Calculated properties

water-induced In–P bond scission in aqueous In(OH)₂(H₂O)-PH₂ (a molecular model of InP), 4 further explicit waters, in pure water, hydrolysis by PBE0-D3(BJ)/SMD//B3LYP-D4 (remark: this method missed its lab check; the change with temperature is unreliable; the metal has fewer neighbors than in many solids, so may react far more easily than its film; the metal may hold too few waters; ωB97M-V's barriers on metals are below measured ones) => decadic logarithm of the Eyring–Polanyi rate per bond in s⁻¹ at 80 °C in neat water 0.8, decadic logarithm of the Eyring–Polanyi rate per bond in s⁻¹ at 160 °C in neat water 0.9
aqueous oxidation of the Si-Si bond of SiH(OSiH3)(SiH3)-SiH3 (a cluster model of silicon's native oxide) by H2O2 with F⁻, 3 further explicit waters, etchant at 1 mol/L, its parts already together, multistep oxidation by r2SCAN-D4/SMD//B3LYP-D4 (remark: this method missed its lab check; the change with temperature is unreliable) => per-bond log10 TST rate (rate in s⁻¹) for 1 M preassociated etchant at T = 80 °C 4.8
the aqueous oxidation of the Si-Si bond of SiH2(SiH3)-SiH3 (a cluster model of silicon) by HO2⁻, 4 further explicit waters, etchant at 1 mol/L, multistep oxidation by ωB97M-V/C-PCM//B3LYP-D4 (remark: this method missed its lab check; the change with temperature is unreliable) => log10 of the Eyring rate constant per bond (s⁻¹) at 80 °C and 1 M etchant 4.5
wet-etch step cleaving the Ge-H bond of Ge(GeH₃)₃-H (Ge cluster model) with OH⁻ and N(CH₃)₄⁺ in water, 3 further explicit waters, etchant at 1 mol/L, its parts already together, direct path with no adduct by r2SCAN-D4/SMD//B3LYP-D4 (remark: this method missed its lab check; the change with temperature is unreliable; ωB97M-V's barriers for Ge and SiGe are far above those from measured etch rates) => per-bond log10 TST rate (rate in s⁻¹) for 1 M preassociated etchant at T = 80 °C -5.5
hydrolysis of SiF₃–NHCH₃ (a cluster mimicking SiCN) at the Si–N bond promoted by H₃PO₄(aq), 3 further explicit waters, etchant at 1 mol/L, associative path by ωB97M-V/C-PCM//B3LYP-D4 (remark: this method missed its lab check; the change with temperature is unreliable; ωB97M-V's Si-N barriers are far below those from measured etch rates) => log10 of the Eyring rate constant per bond (s⁻¹) at 80 °C and 1 M etchant 5.7, log10 of the Eyring rate constant per bond (s⁻¹) at 160 °C and 1 M etchant 5.4
aqueous cleavage of the Si-N bond of Si(SiH3)(NH2)2-NHSiH3 (a cluster model of silicon-rich nitride) by water (helped by H3PO4), 3 further explicit waters, etchant at 1 mol/L, associative path by PBE0-D3(BJ)/SMD//B3LYP-D4 (remark: this method missed its lab check; the change with temperature is unreliable; probably overstates the barrier, as another protonated group would leave first; another of the molecules may react from a side branch more easily; ωB97M-V's Si-N barriers are far below those from measured etch rates) => log10 of the Eyring rate constant per bond (s⁻¹) at 80 °C and 1 M etchant 7.3
water-induced Si–O bond scission in aqueous SiF₃-OSi(OH)₃ (a molecular model of SiO₂), 6 further explicit waters, in pure water, associative path by ωB97M-V/C-PCM//B3LYP-D4 (remark: this method missed its lab check; the change with temperature is unreliable) => decadic logarithm of the Eyring–Polanyi rate per bond in s⁻¹ at 80 °C in neat water 6.8, decadic logarithm of the Eyring–Polanyi rate per bond in s⁻¹ at 160 °C in neat water 5.9
oxidation of the Si–Si bond in the silicon cluster model Si(SiH₃)₂F-SiH₃ by ClO⁻ in aqueous solution, 3 further explicit waters, etchant at 1 mol/L, multistep oxidation by DLPNO-CCSD(T)/CBS//B3LYP-D4 plus ωB97M-V/SMD solvation (remark: this method missed its lab check; the change with temperature is unreliable; rough, as its top isn't a saddle; only the oxidant's O transfer was searched, and its Cl transfer may be much faster) => log10 of the Eyring rate constant per bond (s⁻¹) at 80 °C and 1 M etchant 5.0
the aqueous cleavage of the Si-C bond of Si(OSiH3)2(OH)-CH3 (a cluster model of a low-k organosilicate) by water (helped by ethylenediamine), 3 further explicit waters, etchant at 1 mol/L, associative path by ωB97M-V/C-PCM//B3LYP-D4 (remark: this method missed its lab check; the change with temperature is unreliable) => log10 of the Eyring rate constant per bond (s⁻¹) at 80 °C and 1 M etchant -11.4
aqueous cleavage of the Ga-O bond of Ga(OH)2(H2O)-OZn(OH)(H2O)2 (a cluster model of an oxide of In, Ga, Zn or Sn, such as IGZO or ITO) by acid hydrolysis with H3O⁺, 3 further explicit waters, etchant at 1 mol/L, hydrolysis by LC-ωPBE-D3(BJ)/SMD//B3LYP-D4 (remark: this method missed its lab check; the change with temperature is unreliable; the metal has fewer neighbors than in many solids, so may react far more easily than its film; the metal may hold too few waters; ωB97M-V's barriers on metals are below measured ones; forms with a further bridge, which can be much lower, were left out) => log10 of the Eyring rate constant per bond (s⁻¹) at 80 °C and 1 M etchant 2.2, log10 of the Eyring rate constant per bond (s⁻¹) at 160 °C and 1 M etchant 4.1
the aqueous cleavage of the Si-O bond of Si(OH)2F-OH by H2F3⁻, 3 further explicit waters, etchant at 1 mol/L, associative path by LC-ωPBE-D3(BJ)/SMD//B3LYP-D4 (remark: this method missed its lab check; the change with temperature is unreliable) => log10 of the Eyring rate constant per bond (s⁻¹) at 80 °C and 1 M etchant 5.5
aqueous oxidation of the Si-B bond of SiH2(OH)-BH3⁻ (a cluster model of boron-doped silicon) by H2O2 with NH3, 3 further explicit waters, etchant at 1 mol/L, its parts already together, one-step oxidation by r2SCAN-D4/SMD//B3LYP-D4 (remark: this method missed its lab check; the change with temperature is unreliable) => per-bond log10 TST rate (rate in s⁻¹) for 1 M preassociated etchant at T = 80 °C 2.2
cluster-model (Si10, H-capped, (100)-like) edge SiH₂-Si bond under oxidation by peracetic acid (PAA) with HF in aqueous solution, 3 further explicit waters, etchant at 1 mol/L, its parts already together, multistep oxidation by r2SCAN-D4/SMD//B3LYP-D4 (remark: this method missed its lab check; the change with temperature is unreliable) => per-bond log10 TST rate (rate in s⁻¹) for 1 M preassociated etchant at T = 80 °C -4.9
aqueous cleavage of the Si-O bond of Si(CH3)2-O in the ring Si(CH3)2O(SiH2O)3 (a cluster model of a low-k organosilicate) by acid hydrolysis with H3O⁺, 3 further explicit waters, etchant at 1 mol/L, associative path by PBE0-D3(BJ)/SMD//B3LYP-D4 (remark: this method missed its lab check; the change with temperature is unreliable; probably too high, as the hydronium must stay beside the bond) => log10 of the Eyring rate constant per bond (s⁻¹) at 80 °C and 1 M etchant -4.0, log10 of the Eyring rate constant per bond (s⁻¹) at 160 °C and 1 M etchant -2.6
aqueous cleavage of the Si-O bond of SiH2(SiH3)-OH (a cluster model of silicon) by F⁻, 3 further explicit waters, etchant at 1 mol/L, associative path by PBE0-D3(BJ)/SMD//B3LYP-D4 (remark: this method missed its lab check; rough, as its top isn't a saddle) => log10 of the Eyring rate constant per bond (s⁻¹) at 25 °C and 1 M etchant -2.4
aqueous hydrolysis of the silicon model compound SiH(SiH₃)₂-SiH₃ at the Si-Si bond, no further explicit waters, etchant at 1 mol/L, direct path with no adduct by DLPNO-CCSD(T)/CBS//B3LYP-D4 plus ωB97M-V/SMD solvation (remark: this method missed its lab check; the change with temperature is unreliable) => decadic logarithm of the Eyring–Polanyi rate per bond in s⁻¹ at 80 °C in neat water -16.6, decadic logarithm of the Eyring–Polanyi rate per bond in s⁻¹ at 160 °C in neat water -11.9